Neutral H_i in VNbO4 (P-421m, no. 113) (24-atom supercell) was studied in PBEsol, where its largest host-atom relaxation distance equals 0.290 angstrom.
A neutral H interstitial in K6Si2O7 (P21/c) (30-atom cell) was studied in r2SCAN, where its largest host-atom relaxation distance equals 0.220 angstrom.
Within PBEsol, neutral C_i in Zr3CN (R-3, no. 148) (30-atom supercell) is found to have a largest host-atom relaxation distance of 0.129 angstrom.
Neutral Mo_i in TaWMo2Se8 (Pmm2, no. 25) (24-atom supercell) was studied in PBE+D3(BJ), where its largest host-atom relaxation distance equals 0.226 angstrom.
Within PBE+D3(BJ), neutral F_i in ordered WS0.5Se1.5 (P-6m2, no. 187) (36-atom supercell) is found to have a largest host-atom relaxation distance of 0.181 angstrom.
Within r2SCAN, neutral Li_i in Cu2InGaO4 (Pmma, no. 51) (32-atom supercell) is found to have a largest host-atom relaxation distance of 0.506 angstrom.
Within PBEsol, neutral H_i in WIrO4 (Cmmm, no. 65) (24-atom supercell) is found to have a largest host-atom relaxation distance of 0.332 angstrom.
Neutral C_i in NbMoAlC (P-6m2, no. 187) (32-atom supercell) was studied in PBE, where its largest host-atom relaxation distance equals 0.191 angstrom.
A neutral H interstitial in rock-salt PbSe (Fm-3m) (32-atom cell) was studied in PBE, where its largest host-atom relaxation distance equals 0.285 angstrom.
Within PBEsol, neutral In_i in 2H-CuInO2 (32-atom supercell) is found to have a largest host-atom relaxation distance of 0.527 angstrom.
Neutral I_i in B2 CsI (32-atom supercell) was studied in PBE, where its largest host-atom relaxation distance equals 0.974 angstrom.
Within r2SCAN, neutral O_i in C54 TiGe2 (Fddd, no. 70) (36-atom supercell) is found to have a largest host-atom relaxation distance of 0.350 angstrom.